Q: What does DFT-r2SCAN give for orthorhombic Y$_{3}$Cu$_{2}$Ga$_{9}$ (Immm, #71)?
A: The average Bader volume per Y atom is 16.0 Å3, the average Bader volume per Cu atom is 15.5 Å3 and the average Bader volume per Ga atom is 18.9 Å3.

Q: What does DFT-r2SCAN give for monoclinic CuInZrS$_{3}$ (P2$_{1}$/m, #11)?
A: The average Bader volume per Cu atom is 12.2 Å3, the average Bader volume per In atom is 28.0 Å3, the average Bader volume per Zr atom is 12.4 Å3 and the average Bader volume per S atom is 26.5 Å3.

Task: estimate the r2SCAN+U result for monoclinic Sr$_{3}$Cu$_{3}$(PO$_{4}$)$_{4}$ (P2$_{1}$/c, #14).
Answer: average Bader volume per Sr atom 17.3 Å3, average Bader volume per Cu atom 10.0 Å3, average Bader volume per P atom 2.8 Å3 and average Bader volume per O atom 15.5 Å3

Q: What does DFT-r2SCAN give for tetragonal Mg$_{2}$Ni$_{6}$C (P4/mmm, #123)?
A: The average Bader volume per Mg atom is 5.0 Å3, the average Bader volume per Ni atom is 13.7 Å3 and the average Bader volume per C atom is 8.1 Å3.

Q: What does r2SCAN+rVV10 give for trigonal RbAu$_{3}$Se$_{2}$ (P-3m1, #164)?
A: The average Bader volume per Rb atom is 28.4 Å3, the average Bader volume per Au atom is 28.0 Å3 and the average Bader volume per Se atom is 27.2 Å3.

Q: What does DFT-r2SCAN give for monoclinic Sr$_{3}$Au$_{2}$Ge$_{4}$ (C2/m, #12)?
A: The average Bader volume per Sr atom is 19.8 Å3, the average Bader volume per Au atom is 30.7 Å3 and the average Bader volume per Ge atom is 26.9 Å3.

Q: What does DFT-r2SCAN give for tetragonal Ti$_{5}$NbNi$_{4}$ (P4/mmm, #123)?
A: The average Bader volume per Ti atom is 10.7 Å3, the average Bader volume per Nb atom is 21.4 Å3 and the average Bader volume per Ni atom is 17.0 Å3.

Q: What does DFT-r2SCAN give for Na4Ga3Ge3O12Cl (P-43n)?
A: The average Bader volume per Na atom is 9.6 Å3, the average Bader volume per Ga atom is 9.1 Å3, the average Bader volume per Ge atom is 8.1 Å3, the average Bader volume per O atom is 18.9 Å3 and the average Bader volume per Cl atom is 44.6 Å3.

Q: What does DFT-r2SCAN give for orthorhombic Ba$_{3}$Au$_{2}$Sn$_{3}$ (Cmcm, #63)?
A: The average Bader volume per Ba atom is 29.9 Å3, the average Bader volume per Au atom is 33.2 Å3 and the average Bader volume per Sn atom is 37.8 Å3.

Task: estimate the DFT-r2SCAN result for triclinic Er$_{2}$Zn(SO$_{4}$)$_{2}$(TeO$_{3}$)$_{2}$ (P-1, #2).
Answer: average Bader volume per Er atom 12.4 Å3, average Bader volume per Zn atom 8.4 Å3, average Bader volume per Te atom 18.8 Å3, average Bader volume per S atom 3.5 Å3 and average Bader volume per O atom 14.5 Å3

Task: estimate the DFT-r2SCAN result for orthorhombic Sc$_{2}$PtGa$_{3}$ (Pmm2, #25).
Answer: average Bader volume per Sc atom 11.3 Å3, average Bader volume per Pt atom 24.7 Å3 and average Bader volume per Ga atom 19.4 Å3

Task: estimate the r2SCAN+rVV10 result for monoclinic BaSr$_{2}$In$_{2}$As$_{4}$ (C2/m, #12).
Answer: average Bader volume per Ba atom 26.6 Å3, average Bader volume per Sr atom 21.4 Å3, average Bader volume per In atom 23.1 Å3 and average Bader volume per As atom 36.4 Å3

Task: estimate the r2SCAN+rVV10 result for rhombohedral RbTlIn$_{2}$I$_{6}$ (R3, #146).
Answer: average Bader volume per Rb atom 32.8 Å3, average Bader volume per Tl atom 37.4 Å3, average Bader volume per In atom 23.4 Å3 and average Bader volume per I atom 51.8 Å3

Q: What does r2SCAN+rVV10 give for tetragonal BaCdCl$_{4}$ (P4/nbm, #125)?
A: The average Bader volume per Ba atom is 25.9 Å3, the average Bader volume per Cd atom is 17.9 Å3 and the average Bader volume per Cl atom is 31.6 Å3.

Q: What does r2SCAN+rVV10 give for triclinic C$_{20}$H$_{23}$N$_{3}$O$_{7}$ (P1, #1)?
A: The average Bader volume per C atom is 8.8 Å3, the average Bader volume per H atom is 5.2 Å3, the average Bader volume per O atom is 17.2 Å3 and the average Bader volume per N atom is 13.7 Å3.

Q: What does r2SCAN+rVV10 give for tetragonal RbPdPS$_{4}$ (I4/mcm, #140)?
A: The average Bader volume per Rb atom is 27.3 Å3, the average Bader volume per Pd atom is 23.8 Å3, the average Bader volume per P atom is 10.6 Å3 and the average Bader volume per S atom is 31.1 Å3.

Q: What does DFT-r2SCAN give for tetragonal Y$_{5}$Co$_{2}$Ge (I4/mcm, #140)?
A: The average Bader volume per Y atom is 19.4 Å3, the average Bader volume per Co atom is 27.5 Å3 and the average Bader volume per Ge atom is 38.4 Å3.

Task: estimate the DFT-r2SCAN result for tetragonal LiZr$_{2}$Cd$_{5}$ (I4/mmm, #139).
Answer: average Bader volume per Li atom 3.8 Å3, average Bader volume per Zr atom 18.5 Å3 and average Bader volume per Cd atom 24.5 Å3

Task: estimate the DFT-r2SCAN result for LaSi5 (C2/m).
Answer: average Bader volume per La atom 22.2 Å3 and average Bader volume per Si atom 20.7 Å3

Task: estimate the r2SCAN+U result for rhombohedral BaMnF$_{6}$ (R-3m, #166).
Answer: average Bader volume per Ba atom 22.7 Å3, average Bader volume per Mn atom 6.2 Å3 and average Bader volume per F atom 13.6 Å3

Task: estimate the DFT-r2SCAN result for tetragonal Ni$_{3}$Pd$_{5}$ (P4/mmm, #123).
Answer: average Bader volume per Ni atom 10.7 Å3 and average Bader volume per Pd atom 15.1 Å3

Q: What does DFT-r2SCAN give for tetragonal BaCaLa$_{2}$Ir (P4/mmm, #123)?
A: The average Bader volume per Ba atom is 42.1 Å3, the average Bader volume per Ca atom is 19.5 Å3, the average Bader volume per La atom is 42.4 Å3 and the average Bader volume per Ir atom is 46.7 Å3.

Q: What does r2SCAN+rVV10 give for CdGaCl3 (Pnma)?
A: The average Bader volume per Cd atom is 15.7 Å3, the average Bader volume per Ga atom is 24.0 Å3 and the average Bader volume per Cl atom is 28.2 Å3.

Task: estimate the DFT-r2SCAN result for ScNi3C (Pm-3m).
Answer: average Bader volume per Sc atom 10.1 Å3, average Bader volume per Ni atom 12.7 Å3 and average Bader volume per C atom 8.6 Å3

Q: What does r2SCAN+rVV10 give for triclinic C$_{16}$H$_{13}$ClO$_{2}$S (P-1, #2)?
A: The average Bader volume per C atom is 10.2 Å3, the average Bader volume per H atom is 6.2 Å3, the average Bader volume per O atom is 16.1 Å3, the average Bader volume per S atom is 16.1 Å3 and the average Bader volume per Cl atom is 28.4 Å3.

Q: What does DFT-r2SCAN give for orthorhombic Ac$_{2}$ClF$_{5}$ (Immm, #71)?
A: The average Bader volume per Ac atom is 21.3 Å3, the average Bader volume per Cl atom is 34.2 Å3 and the average Bader volume per F atom is 15.5 Å3.

Task: estimate the DFT-r2SCAN result for tetragonal Ag$_{14}$InBi (P4/mmm, #123).
Answer: average Bader volume per Ag atom 18.0 Å3, average Bader volume per In atom 19.1 Å3 and average Bader volume per Bi atom 23.0 Å3

Q: What does r2SCAN+rVV10 give for triclinic C$_{7}$H$_{7}$N$_{2}$O$_{8}$Pr (P-1, #2)?
A: The average Bader volume per Pr atom is 16.3 Å3, the average Bader volume per C atom is 7.5 Å3, the average Bader volume per O atom is 15.9 Å3, the average Bader volume per N atom is 14.0 Å3 and the average Bader volume per H atom is 3.6 Å3.

Q: What does DFT-r2SCAN give for L12 Pd$_{3}$Au?
A: The average Bader volume per Pd atom is 15.0 Å3 and the average Bader volume per Au atom is 17.2 Å3.

Q: What does DFT-r2SCAN give for tetragonal Mn$_{3}$Ni$_{12}$Cu (P4/mmm, #123)?
A: The average Bader volume per Mn atom is 10.0 Å3, the average Bader volume per Ni atom is 11.3 Å3 and the average Bader volume per Cu atom is 10.6 Å3.

Q: What does DFT-r2SCAN give for Rh2FeAl (Fm-3m)?
A: The average Bader volume per Rh atom is 18.9 Å3, the average Bader volume per Fe atom is 10.0 Å3 and the average Bader volume per Al atom is 5.5 Å3.

Q: What does DFT-r2SCAN give for hexagonal Ta$_{4}$Rh$_{3}$Pd$_{9}$ (P-6m2, #187)?
A: The average Bader volume per Ta atom is 12.9 Å3, the average Bader volume per Rh atom is 15.7 Å3 and the average Bader volume per Pd atom is 15.8 Å3.